Relaxed structures from a DFT study of interstitial H in amorphous In-Hf oxide (In:Hf = 5:1)

They can include metastable forms and reference structures, such as a clean host or a free molecule. Learned potentials proposed many of the starting structures, and made any amorphous part.

A periodic cell (HHf10In50O95, charge +1), relaxed in r2SCAN:
156
Lattice="12.7366 0 0 0 12.7366 0 0 0 12.7366" pbc="T T T"
O 6.659 8.987 0.027
In 8.957 0.407 0.122
O 4.804 11.156 0.095
O 5.93 4.208 0.2
O 1.821 1.912 0.346
In 4.645 8.432 0.409
O 0.513 11.5 0.446
In 10.003 3.979 0.618
In 7.125 5.958 0.644
O 2.851 9.35 0.844
In 3.439 5.009 0.934
O 11.357 6.025 0.886
O 8.957 7.12 0.879
In 8.501 9.16 0.869
O 4.988 6.503 0.961
O 10.151 11.719 1
In 6.799 2.698 1.238
O 5.15 1.169 1.334
O 1.27 4.608 1.362
Hf 6.075 12.142 1.417
In 1.315 7.994 1.45
In 0.215 2.739 1.564
O 8.286 4.387 1.721
O 7.683 0.765 1.91
In 3.143 1.449 1.991
O 2.815 12.031 1.957
O 10.946 2.807 2.116
O 7.639 10.685 2.128
O 10.093 9.13 2.331
O 3.578 3.508 2.431
O 2.822 6.646 2.519
In 0.663 11.791 2.532
O 5.023 8.916 2.598
O 0.945 1.123 2.709
In 10.632 7.099 2.669
O 6.916 6.302 2.905
In 3.403 10.229 2.899
Hf 9.637 11.062 2.886
O 1.314 9.722 2.963
O 0.084 7.2 3.054
In 4.94 6.892 3.234
O 5.362 11.537 3.272
O 6.608 3.156 3.383
In 1.36 5.397 3.412
O 11.638 10.998 3.539
O 0.4 3.532 3.744
Hf 7.974 4.822 3.806
O 9.956 5.5 3.825
In 8.006 1.404 3.922
In 6.548 9.844 3.911
O 9.606 0.036 4.001
In 4.691 3.275 4.197
In 11.051 3.327 4.166
O 3.485 1.436 4.263
In 12.624 9.084 4.312
O 9.032 3.06 4.494
O 8.501 10.238 4.501
O 4.577 5.379 4.585
In 1.243 1.726 4.709
O 10.931 8.055 4.831
O 3.322 10.631 4.972
O 0.802 12.336 4.954
O 5.755 8.254 5.117
In 4.633 12.486 5.067
O 6.457 0.873 5.207
In 11.34 12.472 5.177
O 1.938 5.045 5.381
O 11.883 1.692 5.528
O 8.619 7.406 5.459
O 7.446 5.093 5.764
Hf 9.484 9.209 5.885
O 11.272 4.388 6.011
In 10.263 6.224 5.978
O 0.524 9.473 6.283
O 10.729 10.839 6.282
O 5.636 11.021 6.317
O 4.717 3.474 6.383
Hf 3.685 5.577 6.379
O 3.123 7.491 6.359
In 4.326 9.254 6.359
In 1.791 11.26 6.41
In 6.922 7.129 6.56
O 1.536 2.319 6.76
O 3.265 0.115 6.853
In 0.616 4.42 6.885
In 7.069 0.871 7.16
O 7.963 9.285 7.26
O 8.068 2.649 7.434
In 6.561 4.122 7.385
O 0.166 6.396 7.412
O 5.412 5.961 7.485
O 10.405 8.184 7.549
H 3.93 12.517 7.478
In 3.477 2.343 7.616
In 10.08 3.28 7.594
In 1.501 8.028 7.593
O 2.751 9.931 7.746
In 12.647 1.335 7.76
O 2.63 4.648 7.949
In 11.864 10.14 7.911
O 10.599 1.073 7.987
O 5.263 1.178 8.131
O 9.873 5.456 8.094
O 0.461 11.969 8.071
In 6.537 10.62 8.166
O 12.137 3.378 8.302
O 5.259 8.818 8.303
O 7.866 12.235 8.398
O 7.658 6.994 8.666
In 11.503 6.809 8.856
Hf 8.902 8.742 9.045
O 10.088 10.334 8.995
O 12.729 8.685 9.099
In 9.882 12.326 9.261
O 2.411 7.538 9.523
O 7.064 4.099 9.554
In 3.597 9.568 9.591
O 3.517 2.405 9.718
O 9.723 3.455 9.804
In 5.82 7.208 9.76
O 5.1 11.298 9.843
In 2.599 5.444 9.929
O 0.503 1.517 10.032
Hf 8.642 5.484 9.966
O 7.457 9.751 9.994
In 4.731 0.623 10.101
O 4.591 5.639 10.199
O 9.81 7.306 10.15
In 0.877 12.106 10.228
In 11.766 3.116 10.339
In 8.069 2.31 10.477
O 1.045 4.164 10.646
O 11.678 11.656 10.644
O 9.27 0.669 10.831
O 1.957 10.254 10.816
O 12.18 6.559 10.872
O 6.083 1.875 11.041
In 5.323 3.885 10.985
In 0.964 8.252 10.991
O 4.837 8.752 11.044
O 2.753 0.195 11.085
Hf 2.098 2.382 11.191
O 7.205 6.337 11.213
Hf 6.256 10.448 11.441
O 9.662 5.315 11.7
O 3.333 3.925 11.86
O 9.894 9.227 12.045
Hf 10.508 7.228 12.138
O 11.869 3.407 12.375
In 0.301 5.316 12.398
O 1.872 6.804 12.388
In 11.5 10.586 12.435
O 7.265 11.885 12.415
O 8.536 2.471 12.601
O 12.427 8.601 12.699
In 2.618 11.321 12.653

A periodic cell (HHf10In50O95, charge +1), relaxed in HSE06:
156
Lattice="12.7366 0 0 0 12.7366 0 0 0 12.7366" pbc="T T T"
O 6.639 8.996 0.043
In 8.941 0.371 0.117
O 4.793 11.161 0.109
O 6.026 4.185 0.158
O 1.821 1.92 0.358
In 4.642 8.407 0.411
O 0.524 11.48 0.472
In 10.011 3.973 0.61
In 7.134 5.943 0.633
In 8.499 9.155 0.845
In 3.387 5.001 0.935
O 11.347 6.046 0.885
O 4.967 6.466 0.933
O 8.928 7.123 0.854
O 2.866 9.338 0.861
O 10.145 11.704 0.996
O 5.155 1.16 1.347
In 6.812 2.684 1.25
O 1.244 4.611 1.365
In 1.308 8.005 1.449
Hf 6.069 12.133 1.431
In 0.234 2.737 1.572
O 8.305 4.38 1.714
O 7.678 0.752 1.919
In 3.149 1.436 1.988
O 2.825 12.015 1.969
O 10.986 2.849 2.113
O 7.649 10.658 2.122
O 10.084 9.105 2.321
O 3.588 3.493 2.408
O 2.807 6.619 2.506
In 0.682 11.779 2.539
O 5.008 8.871 2.612
O 0.953 1.112 2.715
In 10.643 7.101 2.673
O 6.894 6.271 2.884
In 3.41 10.213 2.912
Hf 9.645 11.033 2.883
O 1.323 9.71 2.981
O 0.084 7.206 3.051
In 4.922 6.844 3.191
O 5.378 11.491 3.288
O 6.601 3.141 3.381
In 1.336 5.406 3.414
O 11.651 10.983 3.53
O 0.415 3.525 3.765
Hf 7.977 4.798 3.78
O 9.94 5.525 3.824
In 8.016 1.375 3.926
In 6.569 9.787 3.866
O 9.615 0.011 3.992
In 4.684 3.27 4.177
In 11.066 3.304 4.175
O 3.503 1.427 4.253
In 12.63 9.08 4.327
O 9.043 3.044 4.423
O 8.507 10.209 4.489
O 4.554 5.369 4.565
In 1.246 1.706 4.709
O 10.94 8.055 4.852
O 3.331 10.626 4.977
O 0.807 12.326 4.965
In 4.646 12.47 5.066
O 6.485 0.829 5.207
O 5.776 8.292 5.151
In 11.351 12.454 5.155
O 1.906 5.106 5.383
O 11.881 1.667 5.516
O 8.622 7.428 5.496
O 7.477 5.105 5.745
Hf 9.496 9.219 5.904
O 11.252 4.385 6.009
In 10.217 6.199 5.961
O 0.533 9.476 6.29
O 10.749 10.848 6.286
O 4.719 3.471 6.365
Hf 3.682 5.582 6.364
O 3.141 7.5 6.395
In 4.336 9.269 6.383
O 5.564 11.065 6.416
In 1.803 11.26 6.418
In 6.923 7.136 6.562
O 1.527 2.327 6.746
O 3.256 0.126 6.836
In 0.606 4.434 6.875
In 7.051 0.889 7.167
In 6.575 4.131 7.349
O 7.979 9.328 7.28
O 8.071 2.662 7.371
O 5.427 5.948 7.443
H 3.942 12.541 7.441
O 0.195 6.387 7.474
In 3.471 2.349 7.596
In 10.076 3.287 7.626
In 1.505 8.036 7.603
O 10.405 8.213 7.571
In 12.651 1.344 7.761
O 2.745 9.93 7.759
O 2.635 4.641 7.923
In 11.872 10.156 7.92
O 10.616 1.101 8.025
O 5.243 1.181 8.118
O 9.872 5.465 8.093
O 0.467 11.983 8.081
In 6.538 10.636 8.191
O 12.145 3.387 8.296
O 5.254 8.828 8.335
O 7.87 12.247 8.366
O 7.645 7.025 8.667
In 11.493 6.833 8.853
O 10.105 10.364 9.008
O 12.732 8.698 9.097
Hf 8.904 8.773 9.053
In 9.862 12.347 9.253
O 7.085 4.1 9.53
O 2.397 7.537 9.538
In 3.593 9.58 9.599
O 3.479 2.384 9.69
O 9.733 3.447 9.814
In 5.812 7.218 9.769
In 2.597 5.448 9.88
O 5.089 11.318 9.864
O 0.504 1.537 10.04
Hf 8.63 5.502 9.959
O 7.458 9.78 10.012
In 4.717 0.641 10.084
O 9.796 7.315 10.148
O 4.585 5.629 10.155
In 0.879 12.123 10.237
In 11.787 3.132 10.329
In 8.074 2.333 10.522
O 1.078 4.187 10.656
O 11.694 11.684 10.675
O 9.196 0.638 10.826
O 1.959 10.257 10.823
O 12.162 6.566 10.869
O 6.072 1.9 10.994
In 5.34 3.911 10.983
In 0.954 8.253 10.99
O 2.741 0.196 11.099
O 4.824 8.756 11.053
Hf 2.107 2.39 11.198
O 7.184 6.34 11.198
Hf 6.229 10.451 11.451
O 9.639 5.316 11.699
O 3.372 3.901 11.877
Hf 10.493 7.225 12.135
O 9.904 9.23 12.051
O 11.871 3.433 12.355
In 0.286 5.33 12.397
O 1.838 6.814 12.409
In 11.511 10.59 12.436
O 7.243 11.877 12.436
O 8.562 2.438 12.626
O 12.44 8.621 12.691
In 2.615 11.305 12.664

A periodic cell (HHf10In50O95, charge -1), relaxed in r2SCAN:
156
Lattice="12.7366 0 0 0 12.7366 0 0 0 12.7366" pbc="T T T"
O 12.475 8.617 0.009
O 4.883 11.218 0.072
In 9.106 0.536 0.285
O 1.811 1.936 0.301
O 5.786 4.269 0.387
In 4.757 8.577 0.375
O 0.525 11.542 0.442
In 9.968 3.977 0.6
In 7.093 5.961 0.715
O 8.866 7.159 0.819
O 2.904 9.38 0.82
In 3.459 5.038 0.88
O 11.303 6.027 0.884
O 4.996 6.634 0.939
In 8.509 9.216 0.87
O 10.167 11.671 1.06
In 6.746 2.703 1.28
O 1.226 4.627 1.312
O 5.158 1.177 1.396
In 1.364 7.977 1.425
Hf 6.144 12.175 1.44
In 0.19 2.732 1.504
O 8.27 4.37 1.727
O 2.816 12.05 1.936
O 7.714 0.805 1.978
In 3.119 1.47 1.966
O 10.901 2.718 2.058
O 7.648 10.721 2.151
O 10.09 9.076 2.335
O 3.479 3.551 2.407
O 2.819 6.634 2.458
In 0.671 11.79 2.538
O 5.071 8.973 2.617
O 0.921 1.125 2.681
In 10.691 7.076 2.697
O 6.904 6.255 2.932
O 1.322 9.709 2.914
In 3.418 10.263 2.879
Hf 9.627 11.01 2.937
O 0.119 7.189 3.061
In 4.946 6.926 3.239
O 5.363 11.609 3.27
O 6.56 3.136 3.427
In 1.395 5.343 3.384
O 11.647 10.952 3.542
O 0.348 3.497 3.686
Hf 7.981 4.785 3.846
O 9.998 5.467 3.837
In 7.929 1.352 4.053
In 11.035 3.26 4.145
In 6.477 9.899 4.076
O 9.57 12.71 4.052
O 3.458 1.465 4.227
In 4.615 3.333 4.159
In 12.685 9.084 4.334
O 9.023 3.026 4.382
O 4.434 5.414 4.54
O 8.5 10.102 4.494
In 1.223 1.723 4.698
O 10.972 8.036 4.847
O 3.267 10.57 4.937
O 0.806 12.326 4.911
O 5.732 8.095 5.107
In 4.653 12.49 5.134
In 11.357 12.401 5.178
O 6.5 0.797 5.422
O 1.842 4.984 5.382
O 11.83 1.626 5.571
O 8.718 7.235 5.611
O 7.272 4.956 5.735
Hf 9.496 9.125 5.904
O 11.261 4.27 6.037
In 10.492 6.2 5.996
O 5.684 10.746 6.014
O 4.506 3.486 6.329
O 2.968 7.467 6.29
In 4.226 9.14 6.273
O 0.482 9.555 6.3
O 10.69 10.803 6.293
Hf 3.593 5.555 6.395
In 1.849 11.34 6.434
In 6.909 6.959 6.552
O 1.488 2.341 6.749
O 3.394 0.038 6.809
In 0.562 4.43 6.99
O 8.159 2.655 7.219
O 12.624 6.469 7.225
O 7.917 9.194 7.214
In 7.311 0.798 7.438
In 3.504 2.025 7.42
In 6.404 3.882 7.374
H 7.728 11.782 7.359
O 5.338 5.873 7.475
In 1.386 8.05 7.56
In 10.074 3.313 7.681
O 10.39 8.305 7.65
O 2.719 9.898 7.71
In 12.639 1.38 7.793
O 2.418 4.943 7.982
In 11.78 10.264 8.032
In 6.439 10.55 7.988
O 9.873 5.487 8.149
O 0.476 12.012 8.061
O 5.541 1.627 8.166
O 5.19 8.815 8.24
O 10.653 1.117 8.318
O 12.087 3.384 8.459
O 7.598 7.008 8.706
In 11.437 6.834 8.904
Hf 8.859 8.784 9.021
O 9.883 10.522 8.959
O 12.666 8.705 9.095
O 7.967 0.409 9.485
O 3.281 2.244 9.493
O 7.001 4.084 9.478
O 2.349 7.62 9.488
In 3.577 9.606 9.545
O 5.15 11.434 9.708
In 9.971 12.421 9.694
O 9.536 3.436 9.843
In 5.79 7.273 9.758
O 7.389 9.861 9.861
In 4.74 0.764 10.004
Hf 8.591 5.442 9.962
In 2.545 5.544 9.997
O 0.475 1.461 10.094
O 4.523 5.777 10.246
O 9.692 7.339 10.19
In 0.957 12.116 10.213
In 7.911 2.211 10.474
In 11.417 2.595 10.461
O 11.817 11.354 10.53
O 1.083 4.197 10.664
O 1.985 10.263 10.821
O 12.127 6.631 10.882
In 0.935 8.304 10.984
O 4.879 8.885 10.991
O 2.797 0.179 11.105
Hf 2.092 2.45 11.126
In 5.439 4.126 11.067
O 5.898 2.036 11.155
O 7.063 6.142 11.24
O 10.246 0.951 11.311
Hf 6.315 10.658 11.353
O 9.619 5.33 11.699
O 3.406 3.913 11.801
Hf 10.447 7.232 12.148
O 9.925 9.263 12.055
O 11.819 3.428 12.339
In 0.242 5.286 12.324
O 1.855 6.778 12.306
O 7.382 12.028 12.39
In 11.546 10.579 12.482
O 8.392 2.477 12.564
O 6.738 9.146 12.627
In 2.655 11.362 12.642

A periodic cell (HHf10In50O95, charge -1), relaxed in HSE06:
156
Lattice="12.7366 0 0 0 12.7366 0 0 0 12.7366" pbc="T T T"
O 12.491 8.645 0.007
O 4.871 11.223 0.081
In 9.079 0.497 0.263
O 1.812 1.952 0.308
O 5.844 4.255 0.351
In 4.751 8.558 0.392
O 0.531 11.531 0.458
In 9.971 3.962 0.582
In 7.093 5.945 0.708
O 8.83 7.162 0.797
O 2.916 9.375 0.839
In 3.426 5.036 0.885
O 11.296 6.05 0.881
O 4.983 6.611 0.933
In 8.498 9.208 0.862
O 10.162 11.662 1.057
In 6.751 2.689 1.273
O 1.207 4.633 1.316
O 5.165 1.165 1.394
In 1.359 7.986 1.424
Hf 6.143 12.161 1.447
In 0.206 2.739 1.512
O 8.286 4.358 1.713
O 2.819 12.04 1.94
O 7.713 0.794 1.976
In 3.129 1.461 1.957
O 10.939 2.776 2.061
O 7.656 10.712 2.145
O 10.07 9.053 2.339
O 3.51 3.533 2.374
O 2.804 6.619 2.454
In 0.68 11.786 2.536
O 5.059 8.953 2.645
O 0.925 1.119 2.681
In 10.701 7.077 2.702
O 6.887 6.223 2.92
O 1.324 9.708 2.926
In 3.416 10.257 2.891
Hf 9.624 10.99 2.931
O 0.115 7.199 3.06
In 4.945 6.908 3.23
O 5.37 11.589 3.283
O 6.56 3.119 3.416
In 1.369 5.36 3.385
O 11.653 10.946 3.533
O 0.365 3.492 3.705
Hf 7.985 4.758 3.818
O 9.98 5.494 3.843
In 7.945 1.333 4.042
O 9.575 12.69 4.046
In 4.617 3.326 4.136
In 6.469 9.888 4.1
O 3.468 1.467 4.208
In 11.051 3.251 4.156
O 9.038 3.007 4.345
In 12.683 9.092 4.339
O 4.416 5.401 4.519
O 8.493 10.085 4.491
In 1.231 1.706 4.692
O 10.981 8.042 4.866
O 3.275 10.554 4.944
O 0.808 12.319 4.915
O 5.735 8.09 5.126
In 4.671 12.488 5.135
In 11.366 12.392 5.158
O 6.529 0.776 5.414
O 1.815 5.033 5.38
O 11.831 1.608 5.565
O 7.295 4.956 5.714
O 8.726 7.259 5.661
Hf 9.503 9.142 5.921
O 11.247 4.281 6.035
In 10.477 6.2 5.988
O 5.675 10.738 6.029
O 4.513 3.472 6.31
O 2.981 7.463 6.33
In 4.226 9.135 6.287
O 0.495 9.555 6.295
O 10.708 10.817 6.302
Hf 3.59 5.545 6.378
In 1.859 11.338 6.432
In 6.91 6.942 6.543
O 1.489 2.341 6.731
O 3.388 0.055 6.769
In 0.557 4.442 6.983
O 8.168 2.664 7.222
O 7.936 9.244 7.233
O 12.629 6.471 7.256
In 7.302 0.817 7.441
In 3.503 2.028 7.41
In 6.416 3.893 7.35
O 5.35 5.846 7.435
H 7.691 11.797 7.389
In 1.38 8.056 7.56
In 10.078 3.333 7.705
O 10.393 8.33 7.667
O 2.722 9.902 7.716
In 12.652 1.393 7.79
O 2.426 4.918 7.963
In 11.787 10.276 8.04
In 6.423 10.549 8.003
O 0.484 12.024 8.065
O 5.526 1.613 8.157
O 9.876 5.497 8.155
O 5.181 8.82 8.261
O 10.69 1.15 8.377
O 12.099 3.391 8.443
O 7.584 7.031 8.699
In 11.428 6.856 8.906
Hf 8.857 8.807 9.026
O 9.901 10.537 8.979
O 12.672 8.719 9.091
O 7.998 0.451 9.473
O 3.263 2.219 9.482
O 7.003 4.093 9.466
O 2.328 7.616 9.495
In 3.56 9.585 9.552
O 5.144 11.445 9.716
In 9.977 12.431 9.696
In 5.796 7.282 9.781
O 9.539 3.44 9.853
O 7.384 9.872 9.875
In 4.731 0.767 9.995
In 2.554 5.548 9.953
Hf 8.582 5.457 9.957
O 0.479 1.475 10.104
O 4.527 5.768 10.205
O 9.678 7.345 10.187
In 0.962 12.127 10.217
In 7.901 2.232 10.469
In 11.402 2.559 10.457
O 11.837 11.364 10.546
O 1.123 4.228 10.675
O 1.99 10.259 10.824
O 12.11 6.643 10.881
In 0.92 8.306 10.987
O 4.866 8.879 11.001
O 2.783 0.172 11.117
O 5.89 2.046 11.116
Hf 2.096 2.461 11.131
In 5.435 4.132 11.059
O 7.055 6.161 11.227
O 10.259 0.92 11.331
Hf 6.282 10.648 11.36
O 9.598 5.331 11.701
O 3.426 3.911 11.818
Hf 10.425 7.226 12.149
O 9.928 9.261 12.074
O 11.816 3.44 12.311
In 0.235 5.295 12.316
O 1.821 6.797 12.33
O 7.36 12.017 12.389
In 11.551 10.584 12.483
O 8.395 2.445 12.559
In 2.648 11.349 12.648
O 6.712 9.153 12.651

A periodic cell (HHf10In50O95, charge +1), relaxed in r2SCAN:
156
Lattice="12.7366 0 0 0 12.7366 0 0 0 12.7366" pbc="T T T"
O 6.657 8.959 0.041
In 8.964 0.407 0.135
O 4.81 11.12 0.133
O 5.94 4.206 0.184
O 1.812 1.907 0.29
In 4.63 8.406 0.372
O 0.529 11.472 0.488
In 9.978 3.956 0.603
In 7.129 5.953 0.621
In 3.381 5.01 0.828
O 8.955 7.108 0.833
In 8.535 9.156 0.806
O 2.847 9.328 0.827
O 11.356 6.005 0.868
O 4.969 6.473 0.91
O 10.151 11.697 0.99
In 6.783 2.696 1.24
O 5.145 1.161 1.344
O 1.246 4.577 1.324
In 1.312 7.977 1.434
Hf 6.074 12.144 1.423
In 0.191 2.704 1.519
O 8.275 4.39 1.716
O 7.682 0.756 1.909
In 3.124 1.475 1.934
O 2.847 12.019 1.976
O 10.923 2.766 2.089
O 7.661 10.656 2.077
O 3.586 3.548 2.346
O 10.1 9.105 2.294
O 2.787 6.624 2.456
O 5.004 8.839 2.579
In 0.698 11.778 2.569
O 0.959 1.121 2.675
In 10.644 7.087 2.655
O 6.913 6.323 2.893
In 3.42 10.196 2.896
Hf 9.657 11.037 2.875
O 0.083 7.184 3.043
O 1.343 9.695 2.973
In 4.893 6.805 3.137
O 5.407 11.477 3.278
O 6.589 3.149 3.381
In 1.35 5.367 3.38
O 11.645 10.966 3.524
O 0.381 3.512 3.699
In 6.601 9.702 3.738
Hf 7.981 4.824 3.807
O 9.965 5.502 3.82
In 8.005 1.388 3.914
O 9.604 0.006 3.994
In 4.653 3.344 4.141
In 11.045 3.305 4.138
O 3.471 1.502 4.172
In 12.645 9.074 4.318
O 9.024 3.058 4.438
O 8.492 10.188 4.46
O 4.55 5.415 4.579
In 1.232 1.724 4.686
O 10.932 8.066 4.812
O 0.824 12.308 4.901
In 4.578 12.553 4.947
O 3.423 10.598 4.972
O 6.495 0.744 5.191
O 5.839 8.366 5.2
In 11.351 12.441 5.162
O 1.934 5.013 5.345
O 11.878 1.661 5.498
O 8.654 7.344 5.515
O 7.351 5.027 5.73
Hf 9.458 9.19 5.879
O 11.268 4.345 5.986
In 10.399 6.251 5.982
O 4.608 3.467 6.346
O 3.111 7.48 6.33
O 0.56 9.506 6.267
O 10.712 10.816 6.26
Hf 3.647 5.551 6.409
In 4.325 9.208 6.388
In 1.869 11.318 6.414
In 6.924 7.037 6.546
O 3.363 0.077 6.725
O 1.526 2.336 6.731
O 5.42 11.258 6.726
In 0.61 4.438 6.883
In 7.156 0.808 7.134
H 4.667 11.778 7.13
O 0.018 6.456 7.222
O 8.101 2.63 7.32
O 7.981 9.343 7.281
In 6.487 3.999 7.36
In 3.524 2.054 7.454
O 5.396 5.912 7.487
O 10.409 8.196 7.543
In 10.079 3.276 7.568
In 1.486 8.002 7.561
In 12.66 1.347 7.746
O 2.757 9.908 7.738
In 11.883 10.129 7.866
O 10.62 1.059 7.994
O 2.479 4.875 7.97
O 0.475 11.967 8.048
O 9.898 5.451 8.091
O 5.465 1.392 8.155
O 12.127 3.387 8.296
O 5.278 8.819 8.319
In 6.608 10.585 8.318
O 7.919 12.222 8.444
O 7.671 7 8.642
In 11.512 6.799 8.842
Hf 8.943 8.736 9.042
O 10.138 10.323 9.013
O 12.731 8.663 9.071
In 9.949 12.317 9.297
O 7.069 4.071 9.505
O 2.41 7.561 9.505
O 3.399 2.276 9.555
In 3.59 9.56 9.586
In 5.837 7.2 9.738
O 9.692 3.423 9.779
Hf 8.651 5.456 9.927
O 5.127 11.311 9.877
In 4.741 0.645 10.018
O 0.471 1.491 10.01
In 2.585 5.468 9.989
O 9.814 7.282 10.138
O 7.508 9.709 10.077
O 4.588 5.664 10.206
In 0.902 12.089 10.195
In 11.735 3.077 10.323
In 8.046 2.272 10.468
O 1.021 4.131 10.641
O 11.71 11.663 10.672
O 9.296 0.669 10.849
O 12.195 6.552 10.847
O 1.956 10.24 10.818
O 6.051 1.885 11.044
In 5.375 3.923 10.961
In 0.972 8.243 10.97
O 4.845 8.755 11.031
O 2.759 0.16 11.082
Hf 2.092 2.35 11.113
O 7.204 6.293 11.183
Hf 6.25 10.444 11.477
O 9.673 5.289 11.667
O 3.354 3.884 11.756
O 9.95 9.211 12.016
Hf 10.512 7.195 12.118
O 1.911 6.718 12.321
O 11.829 3.377 12.357
In 0.274 5.277 12.367
In 11.536 10.575 12.448
O 7.259 11.894 12.419
O 8.507 2.462 12.595
O 12.473 8.571 12.697
In 2.618 11.318 12.659

A periodic cell (HHf10In50O95, charge +1), relaxed in HSE06:
156
Lattice="12.7366 0 0 0 12.7366 0 0 0 12.7366" pbc="T T T"
O 6.643 8.973 0.048
In 8.945 0.37 0.124
O 4.799 11.121 0.139
O 6.006 4.189 0.163
O 1.821 1.932 0.3
In 4.637 8.402 0.385
O 0.534 11.458 0.506
In 9.986 3.944 0.594
In 7.135 5.936 0.617
In 3.336 5.005 0.823
O 8.924 7.11 0.811
In 8.523 9.148 0.803
O 11.348 6.03 0.868
O 4.946 6.453 0.878
O 2.863 9.319 0.852
O 10.141 11.684 0.987
In 6.79 2.68 1.244
O 5.148 1.151 1.345
O 1.223 4.584 1.328
In 1.31 7.984 1.432
Hf 6.068 12.131 1.434
In 0.21 2.71 1.526
O 8.293 4.378 1.704
O 7.674 0.744 1.913
In 3.132 1.465 1.929
O 2.851 12.005 1.984
O 10.962 2.807 2.087
O 7.659 10.634 2.088
O 3.603 3.536 2.315
O 10.086 9.079 2.295
O 2.775 6.602 2.447
O 4.999 8.81 2.615
In 0.711 11.77 2.571
O 0.967 1.114 2.674
In 10.659 7.087 2.663
O 6.886 6.279 2.867
In 3.421 10.183 2.913
Hf 9.657 11.01 2.874
O 0.086 7.191 3.04
O 1.347 9.689 2.989
In 4.876 6.762 3.09
O 5.406 11.458 3.29
O 6.584 3.131 3.373
In 1.33 5.377 3.383
O 11.653 10.955 3.515
O 0.395 3.508 3.717
Hf 7.984 4.797 3.779
O 9.949 5.524 3.822
In 6.599 9.697 3.759
In 8.011 1.36 3.912
O 9.607 12.72 3.987
In 4.651 3.338 4.117
In 11.058 3.282 4.147
O 3.484 1.499 4.158
In 12.65 9.075 4.332
O 9.034 3.038 4.379
O 8.503 10.164 4.457
O 4.526 5.403 4.553
In 1.231 1.706 4.682
O 10.951 8.06 4.837
O 0.825 12.299 4.906
In 4.584 12.55 4.948
O 3.43 10.589 4.982
In 11.358 12.425 5.14
O 6.513 0.717 5.191
O 1.905 5.061 5.346
O 5.868 8.405 5.253
O 11.875 1.638 5.481
O 8.665 7.362 5.552
O 7.375 5.038 5.706
Hf 9.475 9.197 5.897
O 11.251 4.343 5.987
In 10.366 6.231 5.968
O 4.616 3.457 6.328
O 0.57 9.507 6.275
O 10.739 10.822 6.264
Hf 3.647 5.545 6.391
O 3.121 7.479 6.368
In 4.325 9.207 6.407
In 1.877 11.318 6.416
In 6.93 7.038 6.543
O 3.355 0.087 6.694
O 1.517 2.332 6.716
O 5.4 11.254 6.744
In 0.608 4.447 6.879
In 7.147 0.834 7.135
H 4.657 11.78 7.136
O 8.105 2.647 7.283
In 6.503 4.016 7.326
O 0.043 6.447 7.278
O 8.004 9.378 7.299
In 3.521 2.054 7.435
O 5.411 5.897 7.438
In 10.079 3.282 7.596
In 1.487 8.006 7.572
O 10.413 8.217 7.565
O 2.757 9.91 7.748
In 12.666 1.352 7.751
O 2.495 4.843 7.949
In 11.895 10.141 7.876
O 10.638 1.083 8.025
O 5.447 1.375 8.14
O 9.899 5.458 8.094
O 0.486 11.979 8.062
O 12.137 3.393 8.289
O 5.271 8.835 8.346
In 6.607 10.6 8.317
O 7.927 12.221 8.389
O 7.659 7.026 8.646
In 11.502 6.822 8.844
Hf 8.946 8.765 9.048
O 10.158 10.348 9.025
O 0 8.676 9.072
In 9.93 12.334 9.285
O 3.363 2.231 9.53
O 7.091 4.074 9.486
O 2.391 7.549 9.521
In 3.581 9.562 9.594
O 9.708 3.416 9.79
In 5.84 7.224 9.756
In 2.598 5.458 9.947
Hf 8.644 5.471 9.922
O 5.125 11.336 9.884
In 4.741 0.663 10.01
O 0.47 1.511 10.022
O 4.595 5.664 10.15
O 9.799 7.292 10.139
O 7.503 9.735 10.079
In 0.9 12.104 10.211
In 11.76 3.102 10.314
In 8.053 2.296 10.503
O 1.044 4.154 10.648
O 11.717 11.692 10.7
O 9.204 0.626 10.834
O 12.175 6.56 10.847
O 1.958 10.238 10.824
O 6.044 1.922 11.005
In 5.402 3.966 10.962
In 0.961 8.24 10.972
O 4.832 8.763 11.042
O 2.737 0.158 11.104
Hf 2.101 2.357 11.115
O 7.183 6.287 11.176
Hf 6.227 10.45 11.476
O 3.379 3.895 11.742
O 9.653 5.29 11.668
O 9.951 9.213 12.036
Hf 10.493 7.194 12.12
O 11.834 3.403 12.341
In 0.261 5.293 12.368
O 1.873 6.735 12.354
In 11.54 10.579 12.448
O 7.238 11.883 12.438
O 8.53 2.428 12.613
O 12.485 8.596 12.69
In 2.612 11.302 12.67
